Simulation summary

monoclinic Sr2Ag3In (Cm) | DFT (r2SCAN) | volume-normalized absorption cross section of a small nanosphere in water (400–700 nm): 30 μm²/μm³ | volume-normalized absorption cross section of a small nanosphere in water (700–1350 nm): 5.6 μm²/μm³
tetragonal Sr2Ni3RhSb4 (P-4m2) | DFT (r2SCAN) | volume-normalized absorption cross section of a small nanosphere in water (400–700 nm): 24 μm²/μm³ | volume-normalized absorption cross section of a small nanosphere in water (700–1350 nm): 7.9 μm²/μm³